{"formula": "β-Si3N4(0001) with 6.0 NH2 and 6.0 NH per nm²", "case": "band of the rock of NH2 bonded to Si (the lower in wavenumber of 2 such; 2 modes per cell) at the reacting site after the step Ru(dmbd)(CO)3 → Ru(dmbd)(CO)2* + CO (dmbd = 2,3-dimethylbutadiene), 1.5 nm² cell", "xc": "PBEsol", "remark": "such values missed their lab check in r2SCAN+rVV10; the product may have lower forms", "intensity-weighted band centre (harmonic) [cm^-1]": 838}
{"formula": "Si0.5Ge0.5(100)-(2×1), with one Cl on each dimer atom", "case": "surface Ge atom (bonded to Cl, Si and Ge, and to C of the adsorbate; 2.0 Å below the adsorbate-free surface's top heavy atom) beside reacted C2H4 (inserted into a surface Ge-Si bond), coverage 0.82 per nm²", "xc": "r²SCAN+rVV10", "remark": "one random arrangement of the alloy; other products may be lower", "Ge–Cl bond length [Å]": 2.17, "Ge–Si bond length [Å]": 2.40, "d(Ge–Ge) [Å]": 2.41, "interatomic distance of the Ge-C bond (substrate to adsorbate) [Å]": 1.96}
{"formula": "amorphous SiO2 (4.1 OH/nm²)", "case": "etch step (*O)SiF3 + HF(g) + NH3(g) → *OH + NH3(g) + SiF4(g) (HF breaking the last Si-O back bond, with NH3 as the proton's relay; once the site has reacted with 1 HF), at a site where one Si atom starts bonded to F at 1.56, F at 1.57, F at 1.57, O at 1.59 Å, 1.45 nm² cell", "xc": "r²SCAN+rVV10", "remark": "one patch of a glass that a learned potential made; one site of one small amorphous model; the surface is metastable, as it has a lower form", "zero-point correction to ΔEr, non-interacting reactants to non-interacting products [eV]": 0.06}
{"formula": "adsorbate-free GaP(110)", "case": "reaction NH3(g) → NH2* + H* (dissociative adsorption; NH2 goes to the Ga atom and H to the P atom) at two bonded surface atoms (bare Ga and bare P), 1.25 nm² cell", "xc": "r²SCAN+rVV10", "remark": "charges from the smooth valence density", "atoms-in-molecules (Bader) charge on the reacting phosphorus in the activated complex [e]": -0.69, "atoms-in-molecules (Bader) charge on the reacting gallium in the activated complex [e]": 1.06, "atoms-in-molecules (Bader) charge on the reacting nitrogen in the activated complex [e]": -1.29, "atoms-in-molecules (Bader) charge on the reacting hydrogen in the activated complex [e]": 0.12}
{"formula": "Ta2C", "sg": "P-3m1", "case": "Li migration by the interstitial mechanism", "xc": "RPBE on r²SCAN geometries", "remark": "not checked against measurements", "migration barrier within the (001) plane [eV]": 2.54, "Em (3D), upper bound [eV]": 3.45, "dissolution energy of Li at the rate-limiting saddle point (reference: bulk lithium) [eV]": 6.11}
{"formula": "wurtzite AlN co-doped with Ca (8.33% of cation sites) and Zr (8.33% of cation sites)", "case": "(0001) film at -1% biaxial strain, one quasi-random Al40Ca4Zr4N48 cell, uniform polarization reversal through the layered hexagonal structure", "xc": "r²SCAN+rVV10", "volume per cation site (TS) [Å^3]": 20.20, "c/a ratio at the transition state": 1.458, "calculated band-gap energy (at the transition state) [eV]": 2.01}
{"formula": "the aqueous conversion of [MoO2(C6H4O2)(C6H5O2)(H2O)]⁻ (distorted octahedral, singlet, ligand bound by 3 phenolic O, protonated at phenolic O) to [MoO2(C6H4O2)(C6H5O2)]⁻ (trigonal bipyramidal, singlet, ligand bound by 3 phenolic O, protonated at phenolic O)", "case": "balanced by liquid water; ligand, in any protonation state: catecholate", "xc": "PBE0-D3(BJ)/SMD//B3LYP-D4 with no outer waters", "remark": "not checked against measurements", "ΔG°(25 °C) [kJ mol⁻¹]": -7.3}
{"formula": "Si2H6* → SiH3SiH2* + H* on O-precovered, Si-terminated tetragonal WSi2(112) (12.9 O/nm²)", "case": "1.24 nm² cell", "xc": "rev-vdW-DF2", "remark": "the surface itself rearranges; may include a further rebuilding of the surface", "length of the breaking Si-H bond in the transition state [Å]": 2.12, "transition-state imaginary-mode wavenumber with immobile slab atoms, sign dropped [cm^-1]": 1115, "net QTAIM charge on the adsorbate in the transition state [e]": -0.32, "ZPE difference between transition state and initial state [eV]": -0.06}
{"formula": "gaseous Mn(CF3)(CO)4", "case": "name: tetracarbonyl(trifluoromethyl)manganese", "xc": "B2GP-PLYP-D3(BJ)//ωB97X-D3(BJ)", "remark": "not checked against measurements; a ground state's spin is unsure", "adiabatic ionization energy [eV]": 9.47}
{"formula": "NiSi", "sg": "Pnma", "case": "Sc migration by the vacancy mechanism, on Ni's site, paired with a vacancy of Ni, axes b < a < c", "xc": "optB86b-vdW on r²SCAN geometries", "remark": "not checked against measurements; the host rearranges differently round the pair and the lone vacancy; in the lowest pair an atom of Si has filled the Ni vacancy and left its own site empty", "Eb(solute–vacancy), with Eb > 0 for attraction [eV]": 0.86}
{"formula": "4H-SiC(1-100) with an overlayer of SiO2", "case": "Si atom (bonded to 3 O at 1.59 to 1.91 Å and 1 C at 1.87 Å; 2.7 Å from the defect's centre; 0.7 Å into the amorphous SiO2 from the interface) at an O vacancy (charge +2; 0.3 Å into the amorphous SiO2 from the interface) in a stack", "xc": "PBEsol ΔSCF on HSE06 geometries", "remark": "atoms' shifts narrowly missed their lab check; one small model of the interface; the frozen core made Si's shifts 12% too large in test molecules; includes this model's interface dipole", "ΔBE(Si 2p) vs. the interior average of defect-free 4H-SiC [eV]": 3.19, "initial-state Si 2p CLS vs. the mean line of the defect-free 4H-SiC interior [eV]": 2.57, "Si 2p binding energy shift due to final-state effects, relative to the average inside the 4H-SiC with the defect absent [eV]": 0.62}
{"formula": "alpha-Ga2O3", "sg": "R-3c", "case": "Ce on Ga's site", "xc": "HSE06", "remark": "a further charge may be stable; not checked against measurements", "lowest thermodynamically stable charge state [e]": 0.00}
{"formula": "reaction MoH2(EtCp)2* → MoH2(cyclo[C(CH2CH2)CHCHCHCH])(EtCp)* + H* on Mo(110) precovered with 1.7 (EtCp) per nm²", "case": "1.75 nm² cell", "xc": "harmonic transition-state theory on optB88-vdW//rev-vdW-DF2", "remark": "the same calculation in rev-vdW-DF2 missed its lab check on clean surfaces' barriers; may be too fast, as any rise to the separated fragments isn't counted", "log10 of the unblocked reaction probability per gas-surface encounter at 300 °C (no blocking by the layer)": 0.0}
{"formula": "a-InGaO (In:Ga = 2:1)", "case": "O atom (bonded to 2 In and 1 Ga; 3.52 Å from the defect) at an O vacancy holding one H (charge +1; as H on metal; the missing O was bonded to 3 In and 1 Ga; nearest metals In at 2.2 Å, In at 2.2 Å, In at 2.2 Å, Ga at 2.3 Å and Ga at 4.0 Å)", "xc": "r2SCAN", "remark": "not checked against measurements; a learned potential made the glass; without the cell's charged background, about 0.2 eV higher per unit of positive charge; with the core hole its sign may differ", "initial-state O 1s core-level shift (CLS) from the mean O binding energy in the defect-free film [eV]": -0.34, "O 1s binding energy shift in the initial-state approximation, relative to the same atom without the defect [eV]": 0.05}
{"formula": "Br-substituted CdTe (F-43m, 3.12% Br occupancy on the Te site, 4.5×10²⁰ cm⁻³)", "case": "periodic array of neutral dopants, at the undoped r2SCAN+rVV10 lattice, no spin-orbit coupling", "xc": "LAK on r²SCAN geometries", "remark": "the same calculation in HSE06 missed its lab check", "absorption-edge blueshift of the pristine host in the rigid-band approximation (RBA) at equivalent electron doping [eV]": 1.079, "optical effective mass m*_opt from rigidly filling the undoped host's conduction band with as many electrons [m_0]": 0.356, "bare plasma energy for the same number of electrons in the rigid bands of the undoped host [eV]": 1.32}
{"formula": "4H-SiC", "sg": "P63mc", "case": "N on C's site next to a vacancy of C, on the hexagonal site of C and the quasi-cubic site of C, net spin 1 μB at charge +2 and 0 μB at charge +1", "xc": "r2SCAN", "remark": "the pair isn't bound at some charges; this method missed its lab check", "charge-state transition level (2+/+) referenced to the VBM [eV]": 0.98, "charge-state transition level (2+/+) under the CBM [eV]": 1.63}
{"formula": "a-InZnO (In:Zn = 2:1)", "case": "O atom (neighbours Zn at 1.97 Å (which has 4 O), Zn at 2.00 Å (4 O), In at 2.16 Å (6 O), In at 2.41 Å (5 O)), defect-free, quenched sample 5, 1 eV broadening, energy scale calibrated to ZnO's measured peak", "xc": "r²SCAN with half a core hole", "remark": "not checked against measurements; a learned potential made the glass", "maximum cross-section σ_max of the 1st of 3 O K-edge absorption peaks [Mb]": 0.76, "O K-edge absorption cross section at the 2nd of 3 peaks [Mb]": 1.16, "maximum cross-section of the 3rd of 3 peaks in the O K-edge absorption spectrum [Mb]": 0.42}
{"formula": "molybdenite (MoS2)", "sg": "P63/mmc", "case": "N incorporated on the S sublattice complexed with W incorporated on the Mo sublattice, 2H polytype, at the measured lattice, charge 0, Cs symmetry", "xc": "RPBE", "N–W bond length at the defect [Å]": 2.004}
{"formula": "hydroxylated (001) face of anatase-phase TiO2 bearing 4.7 terminal OH groups per square nanometer", "case": "O atom (bonded to H and P; donating an H bond to O; O-P 1.53 Å) of intact adsorbed BuPO3H2, coverage 0.78 per nm²", "xc": "PBEsol ΔSCF on r²SCAN+rVV10 geometries", "remark": "its lab check passed, but had no case like this; the real surface's full reconstruction is left out", "EB(O 1s) (adsorbate-free surface E_vac = 0, calibrated to one experimental line) [eV]": 537.85, "O 1s core-level shift with respect to the substrate line [eV]": 2.16}
{"formula": "diamond-cubic Ge", "case": "substitutional Al impurity complexed with a substitutional Ga impurity, net spin 1 μB at charge -1 and 0 μB at charge -2", "xc": "HISS", "remark": "the pair isn't bound at some charges; from an extrapolated curve; such barriers missed their lab check, and real ones can be far lower", "ΔEb for e⁻ capture (Marcus), initial charge state -1 [eV]": 0.27, "classical barrier for hole capture at charge state -2 (configuration-coordinate diagram) [eV]": 0.10, "Marcus-theory energy barrier to hole capture, initial charge -2 [eV]": 0.05}
{"formula": "the aqueous cleavage of the W-O bond of WO2(OH)-OWO2OH (a cluster model of WO3) by HF", "case": "6 further explicit waters, etchant at 1 mol/L, a path on which the metal first binds the new group", "xc": "PBE0-D3(BJ)/SMD//B3LYP-D4", "remark": "this method missed its lab check; the metal has fewer neighbors than in many solids, so may react far more easily than its film; the metal may hold too few waters; ωB97M-V's barriers on metals are below measured ones; forms with a further bridge, which can be much lower, were left out", "activation free energy at 25 °C (largest rise from the reactants or any earlier minimum) [kJ mol⁻¹]": 52.2, "common logarithm of the transition-state theory (TST) rate per bond per second in 1 molar etchant at 25 °C": 3.6}
{"formula": "the reaction BH3* → BH2* + H* on Ir(211) precovered with 14.6 F per nm²", "case": "1.09 nm² cell", "xc": "harmonic transition-state theory on RPBE//rev-vdW-DF2", "remark": "the layer rearranges into a higher form than its reference, and a lower one may exist; the layer has a lower arrangement that the search missed; the barrier may be far too high, as the path may not begin at the reactant's lowest pose; the saddle has no imaginary mode on a rigid slab; the saddle is mainly another motion than the bond's breaking", "log10 k_fwd (s⁻¹) at 200 °C": 10.4, "log10 k_fwd (s⁻¹) at 300 °C": 10.8, "log10 k_fwd (s⁻¹) at 400 °C": 11.2}
{"formula": "aqueous conversion of [VO(C2H6O7P2)(H2O)3] (distorted octahedral, doublet, ligand bound by 2 phosphoryl O, protonated at alcohol O and phosphoryl O ×2) to [VO(C2H6O7P2)(H2O)2] (octahedral, doublet, ligand bound by 1 alcohol OH and 2 phosphoryl O, protonated at coordinated alcohol O and phosphoryl O ×2)", "case": "balanced by liquid water; ligand, in any protonation state: 1-hydroxyethane-1,1-diphosphonate", "xc": "ωB97M-V/SMD//B3LYP-D4 with no outer waters", "remark": "not checked against measurements", "ΔG°(25 °C) [kJ mol⁻¹]": -0.9}
{"formula": "Al(C2H5)Cl* → Al(C2H5)* + Cl* on Al/Cu-terminated θ-CuAl2(101)", "xc": "rev-vdW-DF2", "remark": "the surface itself rearranges", "length of the breaking Al-Cl bond in the transition state [Å]": 2.82, "transition-state imaginary-mode wavenumber with immobile slab atoms, sign dropped [cm^-1]": 40, "net QTAIM charge on the adsorbate in the transition state [e]": -0.20, "ZPE difference between transition state and initial state [eV]": -0.01}